Calculated properties

Compound & Symmetry & Functional & Result \\
\hline
ZnGaPS & Pmn2_1 & the study of doping limits (r2SCAN, against HSE06's band edges) & p-type doping limit above the VBM 0.19 eV; n-type doping limit below the conduction band minimum 0.73 eV; min(n-type doping limit below CBM, p-type doping limit above VBM) 0.19 eV \\
BaIn2Se4 & Pnma & the study of doping limits (r2SCAN+rVV10, against HSE06's band edges) & p-type doping limit above the VBM 0.29 eV; n-type doping limit below the conduction band minimum -0.43 eV \\
SnSi7 & P6_3mc & the study of doping limits (r2SCAN+rVV10, against HSE06's band edges) & p-type doping limit above the VBM -1.50 eV; n-type doping limit below the conduction band minimum -1.05 eV \\
CdSe & Pa-3 & the study of doping limits (r2SCAN+rVV10, against HSE06's band edges) & p-type doping limit above the VBM -0.26 eV; n-type doping limit below the conduction band minimum -1.24 eV \\
Ca4Mg3Zn8Os(CO3)16 & R-3 & the study of doping limits (r2SCAN, against HSE06's band edges) & p-type doping limit above the VBM -1.64 eV; n-type doping limit below the conduction band minimum 3.82 eV \\
WMoTe4 & P-6m2 & the study of doping limits (r2SCAN+rVV10, against HSE06's band edges) & p-type doping limit above the VBM -1.17 eV; n-type doping limit below the conduction band minimum -0.71 eV \\
SrLaInS4 & Pnma & the study of doping limits (r2SCAN+rVV10, against HSE06's band edges) & p-type doping limit above the VBM 1.19 eV; n-type doping limit below the conduction band minimum 0.52 eV; min(n-type doping limit below CBM, p-type doping limit above VBM) 0.52 eV \\
KLuTe2 & R-3m & the study of doping limits (r2SCAN, against HSE06's band edges) & p-type doping limit above the VBM -0.59 eV; n-type doping limit below the conduction band minimum -0.51 eV \\
BaGa2Se4 & Cccm & the study of doping limits (r2SCAN, against HSE06's band edges) & p-type doping limit above the VBM 0.11 eV; n-type doping limit below the conduction band minimum -0.06 eV \\
SnGe2Si & I-42d & the study of doping limits (r2SCAN+rVV10, against HSE06's band edges) & p-type doping limit above the VBM -1.36 eV; n-type doping limit below the conduction band minimum -0.29 eV \\
InGa3Sb3As & Pmn21 & the study of doping limits (r2SCAN, against HSE06's band edges) & p-type doping limit above the VBM -0.92 eV; n-type doping limit below the conduction band minimum -0.55 eV \\
SrCa(O2)2 & P21/c & the study of doping limits (r2SCAN, against HSE06's band edges) & p-type doping limit above the VBM -0.23 eV; n-type doping limit below the conduction band minimum 3.00 eV \\
MgCdS2 & Pna21 & the study of doping limits (r2SCAN, against HSE06's band edges) & p-type doping limit above the VBM 0.30 eV; n-type doping limit below the conduction band minimum -0.36 eV \\
Al2Te2S & Cc & the study of doping limits (r2SCAN+rVV10, against HSE06's band edges) & p-type doping limit above the VBM 0.65 eV \\
CaSn3O7 & P-1 & the study of doping limits (r2SCAN, against HSE06's band edges) & p-type doping limit above the VBM 2.09 eV; n-type doping limit below the conduction band minimum -0.98 eV \\
Li3Ba2AgTe4 & P-3m1 & the study of doping limits (r2SCAN+rVV10, against HSE06's band edges) & p-type doping limit above the VBM 0.43 eV; n-type doping limit below the conduction band minimum 1.15 eV \\
BaTe & P63/mmc & the study of doping limits (r2SCAN+rVV10, against HSE06's band edges) & p-type doping limit above the VBM -0.51 eV; n-type doping limit below the conduction band minimum -1.54 eV \\
KSrSiTe3 & C2/m & the study of doping limits (r2SCAN, against HSE06's band edges) & p-type doping limit above the VBM 1.01 eV; n-type doping limit below the conduction band minimum 1.05 eV; min(n-type doping limit below CBM, p-type doping limit above VBM) 1.01 eV \\
rocksaline MgMoN2 & - & the study of doping limits (r2SCAN+rVV10, against HSE06's band edges) & p-type doping limit above the VBM -2.30 eV; n-type doping limit below the conduction band minimum -0.35 eV \\
InGa2Sb2As & Cmc2_1 & the study of doping limits (r2SCAN+rVV10, against HSE06's band edges) & p-type doping limit above the VBM -0.91 eV; n-type doping limit below the conduction band minimum -0.33 eV \\
MgBeC & P4/nmm & the study of doping limits (r2SCAN, against HSE06's band edges) & p-type doping limit above the VBM -0.19 eV; n-type doping limit below the conduction band minimum 1.40 eV \\
GaSiS & R-3m & the study of doping limits (r2SCAN+rVV10, against HSE06's band edges) & p-type doping limit above the VBM -0.43 eV; n-type doping limit below the conduction band minimum -0.08 eV \\
CsYCdSe3 & Cmcm & the study of doping limits (r2SCAN+rVV10, against HSE06's band edges) & p-type doping limit above the VBM 0.05 eV; n-type doping limit below the conduction band minimum 0.76 eV \\
LiAl5Sb4Te2 & C2 & the study of doping limits (r2SCAN+rVV10, against HSE06's band edges) & p-type doping limit above the VBM 0.76 eV; n-type doping limit below the conduction band minimum 0.70 eV; min(n-type doping limit below CBM, p-type doping limit above VBM) 0.70 eV \\
Cu3PSe4 & I-42m & the study of doping limits (r2SCAN, against HSE06's band edges) & p-type doping limit above the VBM -0.98 eV; n-type doping limit below the conduction band minimum 0.51 eV \\
BaO3 & P-42_1m & the study of doping limits (r2SCAN+rVV10, against HSE06's band edges) & p-type doping limit above the VBM 0.40 eV; n-type doping limit below the conduction band minimum 2.54 eV \\
Ga3Te2Se & Cmcm & the study of doping limits (r2SCAN+rVV10, against HSE06's band edges) & p-type doping limit above the VBM -0.96 eV; n-type doping limit below the conduction band minimum -0.07 eV \\
SrCa2SnTe4 & I4/mmm & the study of doping limits (r2SCAN+rVV10, against HSE06's band edges) & p-type doping limit above the VBM -0.43 eV; n-type doping limit below the conduction band minimum 0.54 eV \\
CuSe & Pbca & the study of doping limits (r2SCAN+rVV10, against HSE06's band edges) & p-type doping limit above the VBM -1.52 eV \\
PtSnTe & Pca2_1 & the study of doping limits (r2SCAN+rVV10, against HSE06's band edges) & p-type doping limit above the VBM -0.39 eV; n-type doping limit below the conduction band minimum -0.82 eV \\
CuGe2N3 & Cmc2_1 & the study of doping limits (r2SCAN+rVV10, against HSE06's band edges) & p-type doping limit above the VBM -0.16 eV; n-type doping limit below the conduction band minimum 0.17 eV; larger of the doping-limit offsets E_C − E_lim(n) and E_lim(p) − E_V 0.17 eV \\
Cd4Te2SeS & R3m & the study of doping limits (r2SCAN+rVV10, against HSE06's band edges) & p-type doping limit above the VBM -0.36 eV; n-type doping limit below the conduction band minimum -0.73 eV \\